Formula	Symmetry	System	Theory	Calculated band gap with spin-orbit coupling [eV]	Calculated least direct gap [eV]	Calculated gap bowing [eV]
Zn0.625Mg0.375GeO3	R-3	random alloy	DFT-HSE06	4.85	5.10	0.59